First-principles data

Task: estimate the r2SCAN meta-GGA result for a V_Ge^{×} center in Ti5GeSi2 in Ama2, #40 (32-atom supercell, elemental reference states).
Answer: ΔEf 4.05 eV